Sc2Ge2Te5 [P-3m1] by rev-vdW-DF2 => volume 28.5 Å³ per atom
CuRh2N2Cl2 [R3m], +2.25% biaxial strain in the (11-20) plane by GGA-PBEsol => density of states within about 0.4 eV of the Fermi level 0.454 states/eV per atom, energy relative to the unstrained cell 8.357 meV/atom, mean in-plane stress, positive in tension 4.275 GPa